Calculated properties

## low-cristobalite SiO2 (101) facet terminated by single silanols at 4.9/nm², N atom (in a molecule with no bond to the surface; bonded to 2 C and Sn) of intact adsorbed Sn(NMe2)4, adsorbed at a surface density of 0.61 × 10¹⁴ per cm²
HSE06 ΔSCF on r2SCAN+rVV10 geometries results
remark: its lab check passed, but had no case like this
N 1s BE (vs. E_vac of the adsorbate-free surface, one-point calibration to experiment): 404.35 eV